crystal	space group	case	theory	remark	result
Zn2CdHg4STe6	Cm	-	HSEsol	-	theoretical bandgap energy 0.51 eV
triclinic Zn3Cd3B2P2O14	P1, no. 1	-	PBEsol	-	effective mass of electrons 0.42 m0
monoclinic SnGe4Si(010)	Cm, no. 8	H-terminated 8.2 Å slab	MACE-MPA-0 (machine-learned potential)	-	surface energy γ relative to the bulk crystal and gas-phase H2 0.279 J/m²
Au2Ag8Zn	-	thin (001)-oriented layer, approximately 12 Å thick, indexed in the ordered unit cell, with Cd on the outermost Ag sites	PBEsol	-	mean nearest-neighbor separation 2.785 Å; vertical distance between the top and bottom atoms 11.64 Å; dNN between a substituted site and the rest of the film 2.805 Å
Y6CuSe3S2	C2/m	(010) surface, 5.9 Å film	PBEsol	-	specific surface energy 1.15 J/m²
orthorhombic Ca2Pt3AlSi4	C222, no. 21	-	LDA	-	DOS near EF (about ±0.4 eV) 0.359 states/eV per atom
tetragonal Hf2TiNbN4(100)	I-4m2, no. 119	slab thickness = 6.6 Å	PBEsol	-	theoretical bandgap energy 0.00 eV
rhombohedral LiVSe2(11-20)	R3m, no. 160	slab thickness = 13.4 Å	PBEsol	-	specific surface energy 0.95 J/m²
hexagonal CsCoF3(11-20)	P63/mmc, no. 194	slab thickness = 6.2 Å	r2SCAN	-	maximum local spin moment 2.659 μ_B
monoclinic InAu2Bi	Pm, no. 6	neutral In-site vacancy, 24-atom cell, chemical potentials of the pure elements	PBEsol	-	energy of formation 1.16 eV
tetragonal SrVCoP2	I-4m2, no. 119	Ni atom occupying a Co lattice site, 1 in every 5 substituted	MACE-MPA-0 (machine-learned potential)	-	ΔE_sub -0.12 eV
V6RuCo	Pm-3	Cu substituting for Co, 1 in 4	r2SCAN+rVV10	-	ΔE_sub 0.64 eV
orthorhombic In4GaP4As(100)	Imm2, no. 44	slab thickness = 4.1 Å	HSE06	-	specific surface energy 0.52 J/m²
monoclinic BaCaAuO2Cl	P2/m, no. 10	-	TM	-	direction-averaged hole mass mh (harmonic mean) 2.806 m0; enthalpy of mixing ΔH_mix from the R-3m end members Ba2AuO2Cl and Ca2AuO2Cl 31.87 meV per atom
Nb4AlSiC2	P-6m2	Ge substituting for Si, 1 in 4	PBEsol	-	DOS near EF (about ±0.4 eV) 0.392 states/eV per atom
Ca2Pd6Sn	P-3	neutral O interstitial, 27-atom cell	PBEsol	-	DOS near EF (about ±0.4 eV) 0.457 states/eV per atom
orthorhombic Ge3C2	Imm2, no. 44	-	HSE06	-	theoretical bandgap energy 0.00 eV
orthorhombic Sn3Ge2Si	Pmm2, no. 25	-	r2SCAN	-	a-axis length 4.285 Å; lattice constant b 4.296 Å; lattice parameter c 18.40 Å
monoclinic BaPbHgO2Br2(010)	Cm, no. 8	slab thickness = 10.3 Å	MS-PBEl	-	valence band maximum below the vacuum level 5.25 eV
Heusler ScAu2Al(110)	-	slab thickness = 9.2 Å	HSE06	-	work function 4.08 eV
famatinite Cu3SbS4	I-42m	In substituting for Cu (site 2 of 2), 1 in 12	SOGGA	doubtful: it includes the strain energy of another functional's geometry	ΔE_sub 0.10 eV
monoclinic Y5SbSe4	C2/m, no. 12	Br atom occupying a Se lattice site (site 2 of 2), 1 in every 20 substituted	r2SCAN+SOC	-	DOS near EF (about ±0.4 eV) 0.475 states/eV per atom
monoclinic In5Sn2Bi4(001)	P2/m, no. 10	slab thickness = 11.0 Å	PBEsol	-	mean nearest-neighbor separation 3.135 Å; height difference between the highest and lowest nuclei in the film 8.559 Å; minimum atomic pair distance r_min 3.091 Å
rhombohedral La2RuSi(11-20)	R3m, no. 160	slab thickness = 4.2 Å	r2SCAN	-	DOS near EF (about ±0.2 eV) 1.195 states/eV per atom